Simulation summary

HSE06 predicts that Zn7Se6Te (space group Imm2) has a lattice constant a of 4.080 Å, a b lattice parameter of 28.55 Å, a unit-cell edge length c of 5.755 Å, a mass density of 5.247 g/cm3, a mean nearest-neighbour distance of 2.480 Å and a mean Se–neighbor distance (4 nearest neighbors) of 2.477 Å.
PBEsol+D3(BJ) gives Ba2AgAu4Sb3 (space group P-4m2) an E_form of -0.59 eV atom⁻¹.
HSE06+D3(BJ) predicts that ordered In0.25Al0.75Se (space group P6_3mc) (on the lattice of InAl3Te4) has a theoretical lowest direct bandgap of 1.274 eV.
r2SCAN+D3(BJ) gives Nb2Mo3 (space group R-3m) (at 2 GPa) a cell volume per atom of 16.1 Å³ per atom.